First-principles data

* monoclinic AlAuLa4 in P2_1/m: r2SCAN meta-GGA imaginary part of the interband dielectric function at 3 eV 8.9, imaginary part of the interband dielectric function at 5 eV 5.4
* hexagonal CoGa3Zr2 in P6_3/mmc: r2SCAN meta-GGA real part of the dielectric function at 633 nm 7.0, ε″(633 nm) 19
* tetragonal ordered Mg0.2Zn0.8Au in P4/mmm: r2SCAN meta-GGA bulk modulus 124 GPa
* rhombohedral Mn3Te8 in R-3: r2SCAN+rVV10 Mn 3d partial density of states at the Fermi level per eV per Mn atom 0.20, Te 5s partial density of states at the Fermi level per eV per Te atom 0.006, Te 5p partial density of states at the Fermi level per eV per Te atom 0.42